Calculated properties

Q: What does r²SCAN, with independent particles give for Ca2InN (space group Cmcm)?
A: The film k at 193 nm is 1.11 and the Re(ñ) of the film at 193 nm is 1.15.

Task: estimate the r²SCAN, with independent particles result for MgNbN2 (space group R-3m).
Answer: film k at 193 nm 1.23, Re(ñ) of the film at 193 nm 3.09 and thickness for OD 3 at 193 nm 81 nm

Q: What does r²SCAN+U with the gap of HSE06, with independent particles give for nickel(II) tungstate (space group P2/c)?
A: The film k at 193 nm is 1.46 and the Re(ñ) of the film at 193 nm is 2.17.

Q: What does r²SCAN, with independent particles give for Sb3Zr2 (space group R-3)?
A: The film k at 193 nm is 2.06, the Re(ñ) of the film at 193 nm is 1.57 and the thickness for OD 3 at 193 nm is 53 nm.